* sodium azide (NaN3) in R-3m, (11-20) facet, 10.9 Å slab: HSE03 electron affinity 1.1 eV
* CaTi2O4 in Cmcm, P substituting for Ti, 25% P: PBEsol+U DOS near E_F (about ±0.4 eV) 0.221 states/eV per atom
* Nb3WMo2 in Cmmm: r2SCAN+SOC DOS near E_F (about ±0.4 eV) 0.682 states/eV per atom
* AuTeH in P-1, I substituting for Te (I(Te)), substituted fraction x = 1/12: optB88-vdW DOS near E_F (about ±0.4 eV) 0.136 states/eV per atom